Computed values

With r²SCAN, we obtain for P on Si's site near Si on Nb's site in NbSi2 (space group P6222) (remark: another form has nearly the same energy) a ΔV_rel, 243-site supercell of 0.6 Å³, a distance from the point-defect atom to the closest niobium atom of 2.54 angstrom and a QTAIM charge of the P defect atom of -0.92 e.

Calculations on an ordered monolayer of the carboxylic acid C11H5F17O2 (R-COOH → RCOO* + H*, R = 1H,1H,2H,2H-perfluorodecyl, H* on a surface anion) on unpassivated (010) face of β-Ga2O3 (2.91 molecules per nm², 2 per cell) with optB88-vdW on rev-vdW-DF2 geometries (remark: this kind of calculation missed its lab check; such changes were mostly too negative) yield a ΔWF upon coating (vacuum-level offset, band bending not included) of -0.03 eV.

Calculations on an O vacancy near the interface of SiO2 on Si0.5Ge0.5(001) strained to Si (5.7 Å into the amorphous SiO2 from interface 1, total charge 0, reaction: Si-Si + H2 → Si-H + H-Si) with r²SCAN (remark: one path at one site in one model; not checked against measurements) yield an energy at the top of the minimum-energy path relative to the unreacted neutral site and isolated H2 of 2.23 eV and a formation energy of the final state from the neutral site and gas-phase H2 of -1.17 eV.

With binary-encounter-Bethe (BEB) theory on G0W0 levels//ωB97X-D3(BJ), we obtain for gaseous CrO2 (name: chromium dioxide) (remark: not checked against measurements) a total ionization cross section at an incident electron energy of 100 eV of 7.14 Å², a total ionization cross section at an incident electron energy of 200 eV of 6.28 Å², a total ionization cross section at an incident electron energy of 500 eV of 4.04 Å² and a total ionization cross section at an incident electron energy of 1000 eV of 2.55 Å².

Calculations on the band of the antisymmetric Si-Cl stretch of Cl bonded to Si (one mode per cell) at the reacting site after the step N-H* + SiHCl3 → N-SiHCl2* + HCl on β-Si3N4(0001) surface terminated with 6.0 NH2 and 6.0 NH per nm² (1.5 nm² cell) with r2SCAN+rVV10 (remark: such values missed their lab check in r2SCAN+rVV10; the product may have lower forms; less sure, as it couples to atoms that were held) yield a harmonic vibrational frequency of 547 cm-1.

Calculations on the (Ga_{Sn} + V_{O}) complex in rutile SnO2 (charge +2, spin 1/2, about Cs symmetry) with DD-PBE0 on HSE06 geometries yield a spin population summed over all Ga atoms of -0.01 electrons, a spin population summed over all O atoms of 1.02 electrons and a spin population summed over all Sn atoms of -0.01 electrons.

With r2SCAN with half a core hole, we obtain for the mean spectrum of 56 random O atoms in amorphous Ga-Zn oxide (Ga:Zn = 1:2) (defect-free, 1 eV broadening, energy scale calibrated to ZnO's measured peak) (remark: not checked against measurements; a learned potential made the glass) a cross-section at the top of the only O K-edge NEXAFS peak of 1.11 Mb.

With RPBE, we obtain for ZrB2 (space group P6/mmm) (AlB2-type structure, in tension along [2-1-10], other stresses relaxed) (remark: not checked against measurements; in r2SCAN an instability sets in before the peak) an engineering strain corresponding to the ideal tensile strength of 25 %.

Calculations on monolayer MoSe2 with an adsorbed Mg_5 cluster (lowest form found, unreacted with the surface) with rev-vdW-DF2 (remark: the same calculation in r2SCAN+rVV10 missed its lab check; a larger cell may hold a lower, longer shape) yield a detachment energy of one atom to an isolated adatom of 0.50 eV.

With r2SCAN+rVV10, we obtain for a surface Al atom (bonded to 5 O; 3.0 Å below the adsorbate-free surface's top heavy atom) beside reacted ZnEt2 (split into C2H5Zn (on O) and C2H5 (on Al)) on bare amorphous Al2O3 substrate (coverage 0.90 per nm²) (remark: one small patch, and a learned potential made the glass; other products may be lower) a minimum Al–O bond length of 1.77 angstrom and a d_max(Al–O) of 2.10 angstrom.

Calculations on the oxidative attack of H2O2 together with HF on the Si–Si bond of the silicon model cluster SiH(OH)2-SiH3 in water (3 further explicit waters, etchant at 1 mol/L, its parts already together, multistep oxidation) with r2SCAN-D4/SMD//B3LYP-D4 (remark: this method missed its lab check) yield an effective activation Gibbs energy at 25 °C (maximum rise above the lowest preceding minimum, reactants included) of 47.3 kJ/mol and a log10 of the Eyring rate constant per bond (s⁻¹) at 25 °C and 1 M preassociated etchant of 4.5.

With DD-PBE0 on HSE06 geometries, we obtain for the (Ba_{Hf} + Ta_{Hf}) complex in baddeleyite-type HfO2 (charge -2, spin 1/2, about C1 symmetry, nucleus: Hf with 7 O at 2.04 to 2.23 Å, 3.38 Å from the atom with the most spin) a spin density integrated over the atom's Voronoi cell of 0.008 electrons.

With ωB97M-V//ωB97X-D3(BJ), we obtain for the gas-phase protolysis Sc(Me-amd)Cp2 + HCl → ScCp2Cl + HMe-amd (HMe-amd: N,N'-dimethylacetamidine, Me-amd: N,N'-dimethylacetamidinate) (remark: this method missed its lab check on transition metals' reaction enthalpies) an enthalpy change of the reaction at 298 K of -17.1 kJ/mol, a ΔG_rxn (100 °C, 1 bar) of -33.9 kJ/mol, a ΔG_rxn (200 °C, 1 bar) of -39.3 kJ/mol, a ΔG_rxn (300 °C, 1 bar) of -44.8 kJ/mol and a ΔG_rxn (400 °C, 1 bar) of -50.2 kJ/mol.

With B2GP-PLYP-D3(BJ)//ωB97X-D3(BJ), we obtain for the gas-phase dissociation Sc(NH2)(OEt)2 → Sc(OEt)2 + NH2 (remark: not checked against measurements) a bond cleavage energy at 0 K of 4.23 eV.

With r2SCAN+rVV10, we obtain for a C atom (bonded to H, 2 C and Ru; C-C 1.41 to 1.43 Å, C-Ru 2.27 Å; one of 5 alike) of intact adsorbed RuCp2 on clean Rh(111) surface (coverage 1.01 per nm²) (remark: partly dissociated, with a bond stretched by over 18%; at best metastable, as a reacted form is lower) a C-H bond distance of 1.08 angstrom and a height h above the top non-H atom of the adsorbate-free slab of 3.3 angstrom.

With r²SCAN, we obtain for Cr on B's site in cubic BAs (space group F-43m) (net spin 3 μB at charge 0 and 4 μB at charge -1) (remark: such energies were too low in their lab check) a classical (Franck-Condon) emission energy for radiative electron capture at charge 0 of 0.21 eV, a vertical defect-to-conduction-band transition energy, initial charge -1 of 0.49 eV, a vertical transition energy for radiative hole capture, initial charge state -1 of 0.88 eV and a vertical excitation energy from the VBM to the defect level, initial charge state 0 of 1.17 eV.

With r²SCAN, we obtain for an O atom (bonded to 1 In and 3 Zn; 3.05 Å from the defect) at interstitial H (charge +1; as a hydroxyl; nearest metals Zn at 2.3 Å, Ga at 2.5 Å, Zn at 2.5 Å, In at 2.7 Å and Ga at 2.9 Å) in a-In–Ga–Zn–O with cation ratio In:Ga:Zn = 2:1:2 (remark: such values missed their lab check; a learned potential made the glass) an electric quadrupole coupling constant C_Q of the O-17 nucleus of 2.90 MHz and an electric-field-gradient (EFG) asymmetry η of 0.37.

Calculations on a shorted capacitor of wurtzite Al0.67Sc0.33N (0001) between Mo(110) electrodes (8 cation planes thick, ordered alloy with zigzag chains of the rarer cation, bcc Mo strained to fit the film, single domain, with Ga in place of all the outermost cations at its top interface, polarized toward the top interface) with RPBE on r2SCAN+rVV10 geometries (remark: not checked against measurements) yield an n-type Schottky barrier shift at the top interface with respect to the stoichiometric case of 0.54 eV.

With HSE06, we obtain for the (W_{In} + F_{i}) complex in InGaZnO4 (space group P2/m) (with its cations ordered, on the In site with 6 O neighbours at a mean 2.19 Å, net spin 0 μB at charge +2 and 1 μB at charge +1, in a metastable form at charge +1) (remark: such barriers missed their lab check, and real ones can be far lower) a classical thermal barrier for electron capture from the 1D configuration-coordinate model, starting charge state +2 of 0.04 eV, an activation barrier for capture of an electron at charge +2, Marcus model of 0.04 eV, an Eb,p (classical, CC diagram, q = +1 before capture) of 0.50 eV and a Marcus activation energy for hole capture by the defect in charge state +1 of 0.40 eV.

With RPBE//rev-vdW-DF2, we obtain for the reaction AlH3(N(CH3)3)* → AlH2(N(CH3)3)* + H* on Al-terminated γ-TiAl(110) precovered with 6.6 I per nm² (1.37 nm² cell) (remark: the surface itself rearranges; the layer rearranges into a higher form than its reference, and a lower one may exist; may include a further rebuilding of the surface; any barrier to entering the layer is left out; no saddle was found on the path; the top lies below the separated reactants or products) a highest energy on the proposed pathway, relative to the vapor-phase reactant of 0.46 eV.

Calculations on a shorted capacitor of polar (Pca21) Hf0.5Zr0.5O2 (111) between Ru(0001) electrodes (6 cation planes thick, ordered alloy, hcp Ru strained to fit the film, abrupt single-domain model, polarization counted from cubic fluorite, with Zr in place of all the outermost cations at its top interface, polarized toward the top interface) with r2SCAN+rVV10 (remark: not checked against measurements) yield an out-of-plane electric field in the film (negative when opposite to the polarization) of 1.9 MV/cm.

Calculations on the reaction Co(tmeda)Cl2* + Al* → Co(tmeda)Cl* + AlCl* on Co(0001) (tmeda: tetramethylethylenediamine) with RPBE//rev-vdW-DF2 (remark: a bond is so stretched that an adsorbate may be little more than its pieces; only an estimate, as no saddle converged) yield an activation energy relative to the separately adsorbed reactants of 0.04 eV.

With harmonic transition-state theory on r2SCAN+rVV10//rev-vdW-DF2, we obtain for the reaction WOF4* → WOF3* + F* on Si-terminated tetragonal WSi2(112) precovered with 14.5 Si per nm² (1.24 nm² cell) (remark: the same calculation in rev-vdW-DF2 missed its lab check on clean surfaces' barriers; an adsorbed state may be short-lived; the search may have missed a lower arrangement of the layer; may be too fast, as any rise to the separated fragments isn't counted) a log10 of the forward rate constant in s⁻¹ at 200 °C of 8.9, a log10 of the forward rate constant in s⁻¹ at 300 °C of 9.5 and a log10 of the forward rate constant in s⁻¹ at 400 °C of 10.0.

Calculations on the (N_{O} + Li_{i}) complex in low quartz (SiO2) (charge -1, spin 1/2, about C1 symmetry, nucleus: Si with 4 O at 1.66 to 1.74 Å, with the most spin) with HSE06 (remark: this charge is never the stable one) yield a spin density integrated over the atom's Voronoi cell of 0.504 electrons, a spin-up minus spin-down s occupation in the atom's PAW sphere of 0.101 electrons, a p-orbital spin population in the atom's PAW sphere of 0.101 electrons and an integrated d spin density inside the atomic PAW sphere of 0.028 electrons.